With r²SCAN+rVV10, we obtain for ruthenocene on a pristine TaC(100) surface (molecular adsorption, coverage 0.78 nm⁻²) (remark: partly dissociated, with a bond stretched by over 18%) a largest Δr(C–H) upon adsorption of 0.067 angstrom.